Computed values

1. orthorhombic HgCs2Br3Cl (Immm, orthorhombic): r2SCAN+rVV10 computed band gap 1.5 eV
2. monoclinic Bi3YS6 (P21/m, monoclinic): HSE06 computed band gap 1.8 eV
3. monoclinic C8H17N3O4S2 (P21, monoclinic): HSE06 computed band gap 6.3 eV
4. TiSnO4 (I41md): HSE06 computed band gap 3.4 eV